Calculated properties

| crystal | system | theory | remark | core-level Hf 4f7/2 binding-energy shift (relative to the substrate's own line) [eV] |
|---|---|---|---|---|
| hydroxylated m-HfO2(-111) slab with 2.3 singly coordinated and 2.3 bridge-bonded OH groups per nm² of surface | surface Hf atom (bonded to 6 O, and to Co of the adsorbate; 1.6 Å below the adsorbate-free surface's top heavy atom) beside intact adsorbed CoCp(CO)2, adsorbed at a surface density of 0.76 × 10¹⁴ per cm² | HSE06 ΔSCF on r2SCAN+rVV10 geometries | its lab check passed, but had no case like this; a bond of the surface opens; less sure, as electrons probably drifted into a level that the hole pulls down; less sure for a transition metal in a compound | 0.09 |